Calculated properties

Within rVV10, Sn₃TeS₃Se₂ in P3m1, no. 156 is found to have a mean atomic volume of 26 Å³ per atom.